DFT results

compound  space group  case  theory  remark  result  experimental value
In3Te2  C2/m  -  DFT (r2SCAN)  -  DOS near EF (about ±0.4 eV) 0.326 states/eV per atom  -
NbRuSi  P-6m2  under biaxial strain of +2% in the (10-10) plane  PET-OMat-S (machine-learned potential)  -  lowest ω_opt(Γ) (< 0 if imaginary) 113.0 cm⁻¹  -
stannite Cu2CdSnSe4  I-42m  under uniaxial strain of +4.5% in the [001] direction  r²SCAN+D3(BJ)+SOC  -  strain energy 5.748 meV/atom; tension-positive uniaxial stress 1.793 GPa  -
VNi5  C2/m  under uniaxial strain of +0.5% in the [001] direction  DFT (PBEsol)  -  theoretical band-gap energy 0.00 eV  -
Pt2AuZn  Pmm2  -  DFT (PBEsol)  -  lowest ω_opt(Γ) (< 0 if imaginary) 67.56 cm⁻¹  -
Ba2Nb2O7  C2/m  -  G0W0+BSE  -  binding energy Eb of the lowest-energy direct exciton 1.671 eV; spectral position of the lowest-energy bright exciton 4.320 eV; n at 589 nm including e–h interaction 1.900  -
K2FeGeTe4  I-42m  -  SevenNet-l3i5+D3(BJ) (machine-learned potential)  without LO-TO splitting  highest phonon wavenumber at q = 0 (without LO–TO splitting) 200 cm⁻¹  -
PtTe3  P4/mmm  -  PET-OMAD-S (machine-learned potential)  -  lowest ω_opt(Γ) (< 0 if imaginary) 47.47 cm⁻¹  -
MgCd3SeTe3  Pmm2  under uniaxial strain of -1% in the [010] direction  optPBE-vdW  -  strain energy 0.444 meV/atom; tension-positive uniaxial stress -0.374 GPa  -
Ga4BP4Sb  R3m  at 12 GPa  DFT (r2SCAN)  -  cell volume per atom 17.9 Å^3/atom  -
MgZrPdAl  F-43m  -  hybrid DFT (HSE06)  -  DOS near EF (about ±0.2 eV) 0.368 states/eV per atom; average electron speed at the Fermi level 6.284 10⁵ m/s  -
InGa4PAs4  R3m  -  PBEsol+D3  doubtful: the gap is so narrow that the bands may be crossed or inverted  theoretical Eg^dir 0.121 eV  -
Pt2Pd2Mg  Immm  -  PBEsol+DMFT  -  largest lasting magnetic moment of any d shell in the paramagnetic regime 0.047 μB; largest unscreened (instantaneous) d-shell local moment 0.672 μB; quasi-particle mass in units of the bare band mass 1.042  -
hexagonal VSi2  -  sheared by +2.25% between the [11-20] and [1-100] axes  SevenNet-l3i5 (machine-learned potential)  without LO-TO splitting  highest phonon wavenumber at q = 0 (without LO–TO splitting) 400 cm⁻¹  -
CsNaLiLaI6  R3  -  PET-OMAD-S (machine-learned potential)  -  maximum zone-centre phonon frequency ω_max of the modelled cell 197.7 cm⁻¹; enthalpy of mixing ΔH_mix from the R3 end members CsNa2LaI6 and CsLi2LaI6 -2.247 meV/atom  -
SrAuSb  P-6m2  under uniaxial strain of -1.6% in the [11-20] direction  DFT (r2SCAN)  -  lattice parameter c 13.34 Å; calculated density 7.984 g/cm3; average nearest-neighbor distance 2.954 Å; minimum first-shell coordination distance d_min of Au 2.703 Å; maximum first-shell Au–neighbour separation r_max 2.714 Å; mean transverse normal strain 0.512 %  -
ferroelectric LiTaO3  -  under uniaxial strain of +1.5% in the [0001] direction  DD-PBE0  -  theoretical Eg^dir 5.787 eV  unstrained LiTaO3 (R3c): smallest direct gap = 4.9 eV (298 K)
TiTa2Mn3  P4/mmm  -  PET-OMat-S (machine-learned potential)  -  shear modulus (VRH average) 87.64 GPa; Young's modulus (Voigt–Reuss–Hill average) 230.2 GPa; C11 383.4 GPa; C12 118.9 GPa; C13 115.8 GPa; C33 381.3 GPa  -
AuSbS2  Pm  -  HSE06+D3  without LO-TO splitting  highest phonon wavenumber at q = 0 (without LO–TO splitting) 397 cm⁻¹  -
Si2N2O  Cmc21  +0.8% biaxial strain in the (100) plane  PET-MAD-S 1.6 (machine-learned potential)  -  average κL at 300 K 76.09 W/m-K; κl,avg (300 K, no isotope scattering) 77.36 W/m-K  -
BeCd3Te4  Amm2  -  hybrid DFT (HSE06)  -  theoretical band-gap energy 1.83 eV  -
Mg2LaAg  F-43m  -  vdW-DF-C09  -  formation energy from the elements -0.18 eV atom⁻¹  -
NiAlGe  F-43m  under uniaxial strain of +1.6% in the [110] direction  DFT (r2SCAN)  -  DOS near EF (about ±0.2 eV) 0.331 states/eV per atom; average electron speed at the Fermi level 9.075 10⁵ m/s; strain energy 2.163 meV/atom; tension-positive uniaxial stress 2.773 GPa  -
YBS3  C2/m  under biaxial strain of +2.25% in the (001) plane  hybrid DFT (HSE06)  -  cell volume per atom 18.5 Å^3/atom  -